Computed values

spinel CdIn2Se4 by r²SCAN+rVV10 -> density ρ 5.92 g/cm³, energy relative to competing phases -21 meV per atom, atomization energy per atom 3.20 eV/atom; vs experiment: CdIn2Se4 (tetragonal pseudocubic, P-42m): density 5.54 g/cm³